DFT results

| formula | system | method | remark | intensity-weighted average harmonic wavenumber [1/cm] |
|---|---|---|---|---|
| α-cristobalite SiO2(101) with 4.9 single silanols per nm² | band of the bend of CH bonded to two C and Hf (mixed with the C-C stretch of CH bonded to two C and Hf; the 4th highest in wavenumber of 6 such; 4 modes per cell) at the reacting site after the step O-H* + HfCp2Me2 → O-Hf(C5H5)2Me* + CH4, 1.6 nm² cell | PBEsol | such values missed their lab check in r2SCAN+rVV10; the product may have lower forms | 1006 |